LDA predicts that cubic Sn3As4 in P-43m, No. 215 has a hole effective mass m_h* harmonically averaged over directions of 0.372 m_e, a G_VRH of 24.54 GPa, a Hill-averaged Young's modulus of 62.56 GPa, an elastic modulus C11 of 68.36 GPa and an elastic modulus C12 of 35.27 GPa. PBEsol gives tetragonal SrLi4N2 in I4_1/amd, No. 141 (-0.5% biaxial strain in the (001) plane) a hole effective mass m_h* harmonically averaged over directions of 4.211 m_e, an energy difference ΔE with respect to the unstrained lattice of 0.416 meV per atom and an avg. in-plane stress (+ = tension) of -0.672 GPa. r2SCAN+D3(BJ)-ATM gives A-type lanthanum oxide (remark: doubtful) a hole effective mass m_h* harmonically averaged over directions of 2.040 m_e. PBEsol predicts that rhombohedral AgKBrI in R3m, No. 160 (at 1.5 GPa) has a hole effective mass m_h* harmonically averaged over directions of 0.749 m_e. LDA predicts that Na2CdSe2 in Ibam has a hole effective mass m_h* harmonically averaged over directions of 0.392 m_e. PBE predicts that trigonal strontium metaantimonate in P-31m, No. 162 (on the lattice of SrBi2O6) has a hole effective mass m_h* harmonically averaged over directions of 3.913 m_e. LDA gives monoclinic AgPO2H2 in C2/m, No. 12 a hole effective mass m_h* harmonically averaged over directions of 1.159 m_e. GLLB-SC predicts that GeSi5 in Imm2 (+1.2% shear strain between [100] and [001]) has a hole effective mass m_h* harmonically averaged over directions of 0.228 m_e. PBEsol gives hexagonal LiO in P63/mmc (remark: doubtful) a hole effective mass m_h* harmonically averaged over directions of 2.722 m_e. PBE predicts that BaCaLuAsO6 in F-43m (remark: doubtful) has a hole effective mass m_h* harmonically averaged over directions of 1.295 m_e. PBE predicts that rhombohedral Mg2GeSiO6 in R3, No. 146 has a hole effective mass m_h* harmonically averaged over directions of 2.145 m_e. PBEsol gives rutile tin dioxide in P4_2/mnm, No. 136 (+2% uniaxial strain along [100], other dimensions held) a hole effective mass m_h* harmonically averaged over directions of 1.472 m_e and an axial stress under uniaxial loading (tensile positive) of 4.397 GPa. PBE gives AlTaO4 in I41md a hole effective mass m_h* harmonically averaged over directions of 1.877 m_e. PBE+D3(BJ) predicts that WMo3S4Se4 in Pm (-1% biaxial strain in the (001) plane) has a hole effective mass m_h* harmonically averaged over directions of 0.915 m_e, an energy difference ΔE with respect to the unstrained lattice of 3.148 meV per atom and an avg. in-plane stress (+ = tension) of -2.601 GPa. LDA predicts that trigonal Ga7InS8 in P3m1, No. 156 has a hole effective mass m_h* harmonically averaged over directions of 0.351 m_e. LDA gives orthorhombic Si2GeO6 in C222, No. 21 (+1% biaxial strain in the (001) plane) (remark: doubtful) a hole effective mass m_h* harmonically averaged over directions of 2.683 m_e. PBE+D3(BJ) predicts that Al4TeSeS2 in P3m1 has a hole effective mass m_h* harmonically averaged over directions of 0.305 m_e, a G_VRH of 19.21 GPa, a Hill-averaged Young's modulus of 47.76 GPa, an elastic modulus C11 of 94.82 GPa and an elastic modulus C12 of 25.22 GPa. PBE+D3(BJ) gives Mo2SSe3 in P-3m1 (+1.5% biaxial strain in the (0001) plane, other dimensions held) a hole effective mass m_h* harmonically averaged over directions of 0.845 m_e, an energy difference ΔE with respect to the unstrained lattice of 5.857 meV per atom and an avg. in-plane stress (+ = tension) of 3.375 GPa. WC gives Ag2PbO2 in C2/c (-2% uniaxial strain along [100]) (remark: doubtful) a hole effective mass m_h* harmonically averaged over directions of 0.977 m_e. r2SCAN gives rhombohedral silver sulfide bromide in R32, No. 155 a hole effective mass m_h* harmonically averaged over directions of 1.273 m_e and a relative energy vs. the R3 polymorph of 10.02 meV per atom. r2SCAN gives orthorhombic Zn5S4Se in Imm2, No. 44 a hole effective mass m_h* harmonically averaged over directions of 0.424 m_e. WC predicts that rhombohedral AlYN2 in R-3m, No. 166 has a hole effective mass m_h* harmonically averaged over directions of 0.455 m_e. r2SCAN predicts that trigonal ZnCdS2 in P3m1, No. 156 has a hole effective mass m_h* harmonically averaged over directions of 0.497 m_e. GLLB-SC gives monoclinic ZnCd3S3Se in Pm, No. 6 (+2.25% uniaxial strain along [010], other dimensions held) a hole effective mass m_h* harmonically averaged over directions of 0.384 m_e.